{"compound": "one Al atom on free-standing nanoporous graphene with a F-terminated one-ring pore (6 C atoms removed, 6 rim atoms each bonded to one F)", "system": "at its adsorption site", "method": "r2SCAN+rVV10", "remark": "this method missed its lab check", "distance from the sheet's mid-plane [Å]": 2.06}
{"compound": "one Ni atom on a perfect GaSe monolayer without a substrate", "system": "transition state for permeation through the layer", "method": "r2SCAN+rVV10", "distance from the sheet's mid-plane [Å]": 0.88, "Bader charge of Ni [e]": -0.04, "Hirshfeld moment of Ni [μB]": 0.00, "net spin moment [μB]": 0, "shortest Ni-Ga distance [Å]": 2.22, "shortest Ni-Se distance [Å]": 2.54}
{"compound": "one Fe atom on free-standing pristine monolayer 1T-ZrS2", "system": "where it lands", "method": "r2SCAN+rVV10", "remark": "this method missed its lab check", "distance from the sheet's mid-plane [Å]": 1.99}
{"compound": "single Mo atom on freestanding monolayer h-BN with a tetravacancy (one B and its three nearest neighbours missing)", "system": "at its adsorption site", "method": "r2SCAN+rVV10", "remark": "this method missed its lab check", "distance from the sheet's mid-plane [Å]": 0.00}
{"compound": "one Ca atom on a free-standing pristine SnS2 monolayer with the octahedral 1T structure", "system": "at its most stable site", "method": "r2SCAN+rVV10", "distance from the sheet's mid-plane [Å]": 0.46, "Bader charge of Ca [e]": 1.48, "Hirshfeld moment of Ca [μB]": 0.00, "net spin moment [μB]": 0, "shortest Ca-S distance [Å]": 2.68}
{"compound": "one Co atom on a perfect GaSe monolayer without a substrate", "system": "at its most stable site", "method": "r2SCAN+rVV10", "distance from the sheet's mid-plane [Å]": 0.00, "Bader charge of Co [e]": -0.14, "Hirshfeld moment of Co [μB]": 0.99, "net spin moment [μB]": 1, "shortest Co-Ga distance [Å]": 2.42}
{"compound": "Ag adatom (single atom) on defect-free freestanding graphene", "system": "at its adsorption site", "method": "r2SCAN+rVV10", "remark": "this method missed its lab check", "distance from the sheet's mid-plane [Å]": 2.76}
{"compound": "lone silver (Ag) atom on free-standing pristine monolayer 1H-WSe2, lattice stretched 2% in both in-plane directions", "system": "transition state for permeation through the layer", "method": "r2SCAN+rVV10", "distance from the sheet's mid-plane [Å]": 1.38, "Bader charge of Ag [e]": 0.20, "Hirshfeld moment of Ag [μB]": 0.01, "net spin moment [μB]": 1, "shortest Ag-Se distance [Å]": 2.37, "shortest Ag-W distance [Å]": 2.62}
{"compound": "one W atom on free-standing single-layer h-BN with one missing B atom, under 2% biaxial tensile strain", "system": "transition state for permeation through the layer", "method": "r2SCAN+rVV10", "distance from the sheet's mid-plane [Å]": 0.20, "Bader charge of W [e]": 1.51, "Hirshfeld moment of W [μB]": 0.68, "net spin moment [μB]": 1, "shortest W-N distance [Å]": 1.83, "shortest W-B distance [Å]": 2.56}
{"compound": "Sr adatom on freestanding N-doped divacancy graphene with 4 N atoms substituted at the vacancy edge", "system": "at its adsorption site", "method": "r2SCAN+rVV10", "remark": "this method missed its lab check", "distance from the sheet's mid-plane [Å]": 1.51}
{"compound": "Ni adatom on substrate-free graphene with a 5/7-ring tilt grain boundary of misorientation 21.8°", "system": "transition state for permeation through the layer", "method": "r2SCAN+rVV10", "distance from the sheet's mid-plane [Å]": 0.13, "Bader charge of Ni [e]": 0.59, "Hirshfeld moment of Ni [μB]": 0.00, "net spin moment [μB]": 0, "shortest Ni-C distance [Å]": 1.65, "deformation energy of the sheet [eV]": 5.77}
{"compound": "single K atom on freestanding 1T-PtS2 monolayer with two S vacancies at nearest sites on opposite faces", "system": "at its adsorption site", "method": "r2SCAN+rVV10", "remark": "this method missed its lab check", "distance from the sheet's mid-plane [Å]": 2.85}
{"compound": "W adatom on a free-standing 1H-TaS2 monolayer with a V_S2 column vacancy (top and bottom S of the same column missing)", "system": "at its adsorption site", "method": "rev-vdW-DF2", "remark": "the same calculation in r2SCAN+rVV10 missed its lab check", "distance from the sheet's mid-plane [Å]": 1.45}
{"compound": "Pd (single atom) / free-standing pristine 1L 1H-TaS2", "system": "at its adsorption site", "method": "rev-vdW-DF2", "remark": "the same calculation in r2SCAN+rVV10 missed its lab check", "distance from the sheet's mid-plane [Å]": 2.82}
{"compound": "Na adatom on a free-standing 1H-WS2 monolayer with a V_S2 column vacancy (top and bottom S of the same column missing)", "system": "at its adsorption site", "method": "r2SCAN+rVV10", "remark": "this method missed its lab check", "distance from the sheet's mid-plane [Å]": 2.85}
{"compound": "one Mg atom on free-standing pristine monolayer 1H-MoSe2", "system": "at the transition state for passing through", "method": "r2SCAN+rVV10", "remark": "the saddle is unconfirmed", "distance from the sheet's mid-plane [Å]": 0.61, "Bader charge of Mg [e]": 1.60, "Hirshfeld moment of Mg [μB]": 0.08, "net spin moment [μB]": 2, "shortest Mg-Se distance [Å]": 2.32, "shortest Mg-Mo distance [Å]": 2.57}